Simulation summary

Within PET-MAD-S 1.6 (machine-learned potential), Cd4S3Te (P3m1) is found to have a lowest optical phonon at the zone centre (negative if imaginary) of 29.56 cm⁻¹.

wurtzite indium monoantimonide (-0.5% biaxial strain in the (0001) plane) was studied in PET-OMAD-S+D3(BJ) (machine-learned potential), where its lowest optical phonon at the zone centre (negative if imaginary) equals 28.89 cm⁻¹.